| compound | symmetry | case | functional | remark | highest Γ-point phonon frequency [1/cm] |
|---|---|---|---|---|---|
| trigonal zinc tin nitride (ZnSnN2) | P3m1 | - | PET-OMat-S (machine-learned potential) | without LO-TO splitting | 594 |
| cubic AlNTi3 | Pm-3m | uniaxial strain ε = +2% along [110] | SevenNet-l3i5 (machine-learned potential) | without LO-TO splitting | 512 |